When the W-decorated Σ3(110) twist GB in bcc-Mo (substituting for Mo, 4.75 solute atoms per nm²) is calculated with PBEsol + Landauer transport (remark: the same calculation in r2SCAN missed its lab check on pure metals' clean boundaries; the solute hardly binds there; the solute's site lies off the boundary plane; may not be converged), the segregation-induced change in GB specific resistance is 0.013 fΩ m², the ASR (area-specific resistance) is 0.754 fΩ m², the mean electron reflection probability is 47.5 % and the Landauer–Büttiker conductance per unit area is 0.6292 ×10¹⁵ S/m².